DFT results

We ran HSE06 on AlMgON [Pca2$_{1}$, orthorhombic] and found that its formation energy is -2.08 eV atom⁻¹.
We ran r²SCAN on Er2NiCu [Amm2] and found that its formation energy is -0.38 eV atom⁻¹.
We ran HSE06+D3 on TlInSe$_{2}$ (thallium indium selenide) [I4/mcm, tetragonal] and found that its formation energy is -0.62 eV atom⁻¹.
We ran r²SCAN on AlLiSiO$_{4}$ [I$\bar{4}$, tetragonal] (ISPIN = 1) and found that its formation energy is -2.97 eV atom⁻¹. As measured, AlLiSiO4 (eucryptite) has a formation enthalpy of -2123.3 kJ/mol (298.15 K).
We ran r²SCAN on ordered Sr$_{0.2}$Ca$_{0.8}$O [C2/m, monoclinic] and found that its formation energy is -3.16 eV atom⁻¹.
We ran HSE06 on HgMg$_{2}$Te$_{3}$ [Cc, monoclinic] and found that its formation energy is -0.78 eV atom⁻¹.
We ran HSE06 on AlGaBaO$_{4}$ [C2, monoclinic] and found that its formation energy is -2.73 eV atom⁻¹.
When Ag$_{7}$Te$_{2}$Se$_{2}$ [Cm, monoclinic] is calculated with r²SCAN, the formation energy is -0.08 eV atom⁻¹.
We ran r²SCAN on SnHf$_{8}$Cr$_{8}$Ag$_{7}$S$_{32}$ [Fmm2, orthorhombic] and found that its formation energy is -1.17 eV atom⁻¹.
We ran r²SCAN+rVV10 on CuNbO3F [P-1] and found that its formation energy is -2.30 eV atom⁻¹.
When OsY$_{2}$ [Pnma, orthorhombic] is calculated with r²SCAN, the formation energy is -0.19 eV atom⁻¹.
When In$_{24}$MnAs$_{7}$Te$_{24}$ [P1, triclinic] is calculated with r²SCAN+rVV10, the formation energy is -0.34 eV atom⁻¹.
When BeV$_{36}$Ta$_{12}$C$_{12}$ [Pm, monoclinic] (ISPIN = 1) is calculated with r²SCAN, the formation energy is -0.34 eV atom⁻¹.
When Zn$_{3}$Cs$_{2}$GeSb$_{4}$ [Ibam, orthorhombic] is calculated with r²SCAN, the formation energy is -0.31 eV atom⁻¹.
When Al$_{4}$Pt$_{4}$Ho$_{3}$ [Immm, orthorhombic] is calculated with r²SCAN+rVV10, the formation energy is -1.22 eV atom⁻¹.
We ran r²SCAN on CsCu5S3 [Pmma] and found that its formation energy is -0.48 eV atom⁻¹.
When GaMg$_{3}$Ba [I4mm, tetragonal] is calculated with r²SCAN, the formation energy is -0.19 eV atom⁻¹.
When Sn$_{3}$Cr$_{4}$AsP$_{8}$O$_{32}$ [Cm, monoclinic] is calculated with r²SCAN+U, the formation energy is -2.22 eV atom⁻¹.
When Sm2CuS [Cmcm] is calculated with r²SCAN, the formation energy is -1.27 eV atom⁻¹.
When Th2CN [R-3m] is calculated with PBEsol, the formation energy is -0.98 eV atom⁻¹.
We ran r²SCAN on Ta$_{3}$Y$_{2}$Si$_{4}$ [P2$_{1}$/c, monoclinic] and found that its formation energy is -0.81 eV atom⁻¹.
When IrCa$_{4}$O$_{6}$ [R$\bar{3}$c, rhombohedral] is calculated with r²SCAN+rVV10, the formation energy is -2.65 eV atom⁻¹.
When InTa$_{3}$ [Pm$\bar{3}$n, cubic] is calculated with r²SCAN+rVV10, the formation energy is 0.06 eV atom⁻¹.
We ran HSE06 on ordered Ga$_{1.5}$Al$_{0.5}$O$_{3}$ [R$\bar{3}$, rhombohedral] and found that its formation energy is -2.23 eV atom⁻¹.